Simulation summary

With DFT (PBEsol), we obtain for an isolated sheet of BiSb3Te3Se3 a CBM depth below vacuum of 4.81 eV.
With PW91, we obtain for C40 VSi2(0001) (10.6-Å-thick slab) a work function of 4.15 eV. Experiment gives VSi2 (P6222) a work function of 3.2 eV (298 K).